With DFT-r2SCAN, we obtain for the B–vacancy complex (B_Ga–V_N) in gallium mononitride (charge +1, C3v symmetry, local vibrational mode: the highest of 5, 2-fold degenerate) a change in harmonic wavenumber when the defect's boron-11 atom is replaced by boron-10 of 30.4 cm^-1. With DFT-r2SCAN, we obtain for the vacancy–H complex (V_Ga–H_i) in gallium monoarsenide (charge -2, C3v symmetry, local vibrational mode: the 2nd highest of 2, a bend or wag of H across its bond to As, 2-fold degenerate) a harmonic frequency shift on replacing the defect's hydrogen with deuterium of -146.2 cm^-1 and a ν(H)/ν(D) (harmonic, H → D at the defect) of 1.382. With DFT-r2SCAN, we obtain for N on O's site next to Si on Y's site in cubic Y2O3 [Ia-3] (charge +1, C1 symmetry, local vibrational mode: the 3rd highest of 5, shared by the defect's Si and N) (remark: its lab check passed, but had no case like this) a Δω_harm (²⁸Si→³⁰Si at defect Si) of -9.6 cm^-1, an isotopic shift in harmonic frequency on replacing the defect's ¹⁴N with ¹⁵N of -3.0 cm^-1 and a change in harmonic vibrational frequency on ¹⁸O labelling of one ¹⁶O lying 1.69 Å from the Si of the defect of -18.5 cm^-1. With DFT-r2SCAN, we obtain for the vacancy–H complex (V_P–H_i) in indium monophosphide (charge 0, C2v symmetry, local vibrational mode: the 3rd highest of 3, a bend or wag of H across its bonds to In and In) (remark: the cell may be too small; may depend on the cell's size and k-points) a harmonic frequency shift on replacing the defect's hydrogen with deuterium of -168.2 cm^-1 and a ν(H)/ν(D) (harmonic, H → D at the defect) of 1.391.